DFT results

- SiF<sub>4</sub> adsorbed on α-cristobalite SiO<sub>2</sub>(101) with 4.9 F per nm², associative (non-dissociative) adsorption at 0.61 nm⁻²: r2SCAN+rVV10 shortest non-bonded adsorbate Si to surface F distance 3.11 Å, largest change in d(Si–F) from the free to the adsorbed molecule 0.008 Å